DFT results

1. WCl6 (R-3): rev-vdW-DF2 (remark: has imaginary modes) energy difference E(P3̄m1) − E(this phase) 0.000 eV/atom